Simulation summary

W (space group Im-3m), randomly placed V atoms on W sites, 6.0 per 100 lattice sites by DFT (PBEsol) → d_min(V–V) 2.69 Å, minimum V–W nearest-neighbor distance 2.67 Å, d_min(W–W) 2.67 Å